Simulation summary

Crystal; Symmetry; Case; Functional; Remark; Result
ordered K₀.₅Na₀.₅Cl; P3̄m1, #164; +0.75% equibiaxial strain in (0001); LDA; -; "hole eff. mass (directional harmonic avg.) 1.228 m_e; strain energy E_s 0.186 meV atom⁻¹; direction-averaged in-plane stress σ_ip (positive for tension) 0.360 GPa"
La₂FeGaO₆; R3̄, #148; -; GGA-PBEsol; doubtful; hole eff. mass (directional harmonic avg.) 1.125 m_e
silver(I) perrhenate; I4₁/a, #88; -; WC; doubtful; hole eff. mass (directional harmonic avg.) 2.026 m_e
ordered CuGa₀.₅Al₀.₅O₂; P3̄m1, #164; -; r²SCAN; doubtful; hole eff. mass (directional harmonic avg.) 5.226 m_e